Calculated properties

Pb3CdSSe3 [Imm2] by optB86b-vdW → theoretical band gap 0.8 eV
ZrTi4 [C2/m] by HSE12 → density of states within about 0.4 eV of the Fermi level 0.859 states/eV per atom